interstitial C near the SiO2 interfaces with the +c and −c polar faces of 4H-SiC (interface model 3), 1.5 Å into the 4H-SiC from interface 1, the Si face, (0001), of 4H-SiC against SiO2, bonded to 2 C + 1 Si at charge +2, bonded to 1 C + 3 Si at charge -2 by HSE06 (remark: one site in one model; the defect moves or rebonds away from this site; its depth differs with its charge) → net spin magnetic moment in charge state +1 1 Bohr magnetons, d(C–Si), shortest bond of the C atom, q = +1 1.857 Å, intrinsic atomic orbital (IAO) partial charge of C in charge state +1 -1.07 e, peak single-atom spin from Hirshfeld population analysis, on C, in the +1 charge state 0.59 Bohr magnetons
entrance-channel complex of the gas-phase MoCl3F + HF → MoCl2F2 + HCl protolysis, spin multiplicity 3 by PBE0-D3(BJ)//ωB97X-D3(BJ) (remark: not checked against measurements) → H_rel (298 K, separated reactants as zero) -25.8 kJ/mol
B-tantalum(V) oxide, tin at the tantalum position by r2SCAN → number of unpaired electrons in the +1 charge state 0.0
hydroxylated m-ZrO2(-111) at a bridging OH coverage of 4.5 nm⁻², Si atom (bonded to 2 H and 2 I, and to 2 O of the surface) of intact adsorbed SiH2I2, 0.75 nm⁻² coverage by r2SCAN+rVV10 (remark: at best metastable, as a reacted form is lower; a bond of the surface opens) → z − z(top heavy atom of the adsorbate-free surface) 0.8 Å
WSi2 (I4/mmm), cleavage on the (111) plane, C11b structure, cut between atomic planes 0.37 Å apart, with Si outermost on both sides by r2SCAN → cohesive stress at a rigid separation of 1.4 Å 20.8 GPa, cohesive stress at a rigid separation of 1.9 Å 8.57 GPa, cohesive stress at a rigid separation of 2.6 Å 2.70 GPa, cohesive stress at a rigid separation of 3.6 Å 0.76 GPa
4H-SiC (P63mc), vanadium (V, which isn't a vacancy) on Si's site next to interstitial C, 4H polytype, charge +1, C3v symmetry, atom: the defect's C, with 1 C and 1 V as neighbours by r2SCAN (remark: the ground state's spin is unsure) → C-C-V angle 180 degrees
InF3(01-12) surface, ligand transfer F* + SiHCl(CH3)2 → Cl* + SiHF(CH3)2, which hands Cl to a top In atom (originally bonded to 6 F), cell area 1.17 nm² by HSE06-D3(BJ)//r2SCAN+rVV10 (remark: r2SCAN+rVV10 missed its lab check on barriers; a more strongly bound state lies off this path) → overall barrier including desorption (largest rise from any state to a later one) 0.48 eV
a parallel bilayer of GaSe-type AlSe on HfSe2 sliding from AbC AbbA to AbC BccB stacking, sites lettered from the bottom, anions in capitals, strained to a common lattice by HSE06-D3(BJ) on r2SCAN+rVV10 geometries (remark: not checked against measurements) → change in the potential step ΔV = V(vacuum above) − V(vacuum below) -48.2 mV, switchable 2D polarisation (half the magnitude of the change in vertical dipole per unit area) 0.213 pC/m
rutile SnO2(110) with 6.2 H/nm² adsorbed on the clean surface, removal of one surface atom as H2O(g), cell area 1.29 nm² by RPBE//r2SCAN+rVV10 (remark: not checked against measurements; a rebuilt layer, which a real surface needn't reach; an upper bound; electrons probably enter the slab's conduction band, so it's sensitive to the cell and method; sensitive to the slab's thickness) → ΔE_rem (minimum over sites found, any ligands supplied by the surface) 0.53 eV
H at an O vacancy site in amorphous In Zn oxide with In and Zn in the atomic ratio 1:5, site mean by DD-PBE0 + transition-state theory with r2SCAN prefactors (remark: a learned potential made the glass; not checked against measurements; in r2SCAN it would probably ionise first at some sites) → common logarithm of the jump frequency in s⁻¹, lowest-barrier step from H on a metal to a hydroxyl group, charge +1, 100 °C -3.1, common logarithm of the jump frequency in s⁻¹, lowest-barrier step from H on a metal to a hydroxyl group, charge +1, 250 °C 1.5
monoclinic hafnium dioxide (P2_1/c), oxygen self-interstitial complexed with zirconium at the hafnium position, charge -1, spin 1/2, about C1 symmetry, nucleus: O with 2 O at 2.03 to 2.31 Å, 2 Hf at 2.10 to 2.18 Å and 1 Zr at 2.35 Å, part of the defect and with the most spin by HSE06 (remark: this charge is never the stable one) → ¹⁷O isotropic hyperfine coupling constant -56.7 MHz, ¹⁷O dipolar hyperfine coupling T (A∥ = a_iso + 2T) -96.7 MHz, e²qQ/h for ¹⁷O -8.73 MHz, asymmetry parameter of the electric-field-gradient (EFG) tensor 0.25, atomic spin population (Voronoi partitioning) 0.595 electrons, l = 0 projected spin population in the atom's PAW sphere 0.011 electrons
(0001) surface of ruthenium with every fcc hollow occupied by one hydrogen atom, C atom (bonded to H and C, and to 2 Ru of the surface) of intact adsorbed C2H2, 0.99 nm⁻² coverage by PBEsol ΔSCF on r2SCAN+rVV10 geometries (remark: not checked against measurements; at best metastable, as a reacted form is lower; a bond of the surface opens) → vacuum-referenced C 1s binding-energy shift ΔEb (adsorbate-free work function φ added) from C attached to H and C in gaseous C2H2 -2.64 eV
one Ar atom on free-standing graphene with a 16-atom hole (four rings, fused as in pyrene) whose 10 rim atoms are replaced by O by r2SCAN+rVV10 (remark: r2SCAN+rVV10 missed its lab check on the few such cases measured) → E_ads (physisorption, negative = bound) -0.080 eV
rock-salt lead monoselenide, chromium at the lead position by HSE06 (remark: this charge state isn't settled) → nearest-neighbour distance dNN of Cr (neighbour: Se), charge +1 2.60 Å, Δr(Cr) from the lattice site, q = +1 0.01 Å, nearest-neighbour distance dNN of Cr (neighbour: Se), charge 0 2.69 Å, Δr(Cr) from the lattice site, q = 0 0.03 Å
product complex in the Sn(SiCl3)Cl + HCl silylation channel of the gas-phase SnCl2 + SiHCl3 reaction, spin multiplicity 1 by ωB97X-D3(BJ) → Sn–Cl distance (bond broken in the reaction) 2.90 Å, Sn–Cl Mayer BO (bond cleaved in the reaction) 0.28, H–Si distance (bond broken in the reaction) 2.96 Å, H–Si Mayer BO (bond cleaved in the reaction) 0.00, Sn-Si internuclear distance for the bond formed in going from reactants to products 2.63 Å, MBO of the Sn–Si bond that forms in the reaction 0.86
W (Im-3m), free-standing 1.12 nm thick (110) film, 5 atomic layers, with 7 N atoms/nm² adsorbed in an ordered layer on the top face by PBEsol + non-self-consistent spin-orbit coupling on rescaled r2SCAN geometries → electronic density of states D(EF) per atom of the conducting material 0.589 states/(eV atom)
Rh(CH2CHCH2)3 adsorbed on Rh(111) already carrying 1.9 CH2CHCH2 adsorbates per square nanometre, A = 1.57 nm² by rev-vdW-DF2 → shortest rhodium-rhodium bond from adsorbate to surface 2.98 Å, rhodium–hydrogen bond length in the adsorbate 1.84 Å
amorphous oxide of In and Zn in the atomic ratio 1:2, hydroxyl's O at interstitial H (charge -1; with two electrons trapped on metals) by LAK on r2SCAN geometries (remark: such values missed their lab check; a learned potential made the glass; most sites may ionize in a larger cell; most sites include a lasting rearrangement of the glass; most sites are probably less stable than at charge +1) → ¹⁷O C_Q magnitude (mean of 29 sites) 5.83 MHz, smallest magnitude of C_Q = e²qQ/h for ¹⁷O among 29 sites 3.26 MHz, 29-site maximum of the magnitude of C_Q = eQV_zz/h for O-17 7.83 MHz, ¹⁷O NQCC (C_Q) magnitude scatter (1σ, N = 29 sites) 1.21 MHz, average magnitude of C_Q = e²qQ/h for ¹⁷O over the 5 sites with a bonding environment of 2 In and 1 Zn 5.08 MHz, average magnitude of C_Q = e²qQ/h for ¹⁷O over the 4 sites with a bonding environment of 1 In and 1 Zn 6.26 MHz
fluorinated bixbyite Y2O3(111), with 9.3 F per nm², etch step HBr(g) → Br (on 1 Y) + H (on 1 O) (HBr splitting its H-Br bond, starting over Y and O), 1.94 nm² cell by HSE06-D3(BJ)//r2SCAN+rVV10 (remark: not checked against measurements; the surface has many forms, and lower ones may exist) → product energy with respect to the separated reactants -1.86 eV
amorphous In2O3 (a-In2O3), O atom (bonded to 4 In at 2.12 to 2.35 Å), pristine, quenched model 6 by HSE06 on r2SCAN geometries (remark: such values missed their lab check; a learned potential made the glass; the sign means little, as η is near 1) → electric quadrupole coupling constant C_Q of the O-17 nucleus -1.59 MHz
amorphous oxide of In and Ga in the atomic ratio 1:1, In atom (bonded to 5 O; 3.89 Å from the defect) at an O vacancy holding one H (charge +1; as H on metal; the missing O was bonded to 3 Ga; nearest metals Ga at 1.7 Å, Ga at 2.0 Å, Ga at 2.3 Å, Ga at 3.3 Å and In at 3.5 Å) by HSE06 on r2SCAN geometries (remark: such values missed their lab check, which had only other elements; a learned potential made the glass) → nuclear quadrupole interaction constant C_Q(¹¹⁵In) -296 MHz
(101) surface of α-cristobalite SiO2 with 4.9 Q³ silanols/nm², band of the bend of OH bonded to Si (the higher in wavenumber of 2 such; one mode per cell) at the reacting site before the step Ta-O-H* + HfCl4 → Ta-O-HfCl3* + HCl (earlier: TaCl5 binds at O-H and loses Cl as HCl, then H2O replaces the grafted group's Cl with OH, releasing HCl (four times)), simulation cell of 1.6 nm² by PBEsol (remark: not checked against measurements) → IIR per cell (E ⊥ surface) 30 km/mol
Al(iPr-amd)(CH3)2 adsorbed on Co(0001), iPr-amd: N,N'-diisopropylacetamidinate by detailed balance with unit sticking on rev-vdW-DF2 (remark: this method missed its lab check on binding energies; some starts fell apart, so it may be short-lived) → desorption rate constant at 200 °C, log10(k/s⁻¹) 7.4, desorption rate constant at 300 °C, log10(k/s⁻¹) 9.4, desorption rate constant at 400 °C, log10(k/s⁻¹) 10.7
gas-phase reaction WOCl4 + CH3CH2OH → WO(CH3CH2O)Cl3 + HCl by transition-state theory with Eckart tunneling on CCSD(T)//ωB97X-D3(BJ) (remark: the same calculation in ωB97M-V missed its lab check on rates; overstated, as the saddle lies below the reactants; its basis overbinds saddles with such heavy atoms, so the barrier is probably too low) → common logarithm of the high-pressure limiting rate coefficient in cm³ molecule⁻¹ s⁻¹ at 100 °C -13.3, common logarithm of the high-pressure limiting rate coefficient in cm³ molecule⁻¹ s⁻¹ at 200 °C -13.6, common logarithm of the high-pressure limiting rate coefficient in cm³ molecule⁻¹ s⁻¹ at 300 °C -13.7, common logarithm of the high-pressure limiting rate coefficient in cm³ molecule⁻¹ s⁻¹ at 400 °C -13.8